Computed values

formula, space group, functional, cell volume per atom [Å³/atom]
Mg2ZnO3, C2/m, DFT-PBE, 9.8